Computed values

Q: What does r2SCAN+rVV10 give for Cl5 Cu1 Rb1 Tl2 in I4/mcm, tetragonal?
A: The magnitude of the Cu spin magnetic moment with spin-orbit coupling is 0.45 μ_B and the net spin moment μ_S from a spin-orbit calculation is 0.99 μB per formula unit.